{"formula": "AuScTe2", "sg": "P-3m1", "xc": "r2SCAN+rVV10", "average volume per atom [Å³/atom]": 25.6}
{"formula": "AlBNP", "sg": "#187", "case": "uniaxially strained by +2% along [11-20]", "xc": "CHGNet 0.3.0+D3(BJ) (machine-learned potential)", "average volume per atom [Å³/atom]": 15.4}
{"formula": "Hf2NbTi2C5", "sg": "#44", "xc": "PBEsol", "average volume per atom [Å³/atom]": 11.1}
{"formula": "Pd3PtNiSi5", "sg": "#99", "xc": "PET-OMat-S (machine-learned potential)", "average volume per atom [Å³/atom]": 13.8}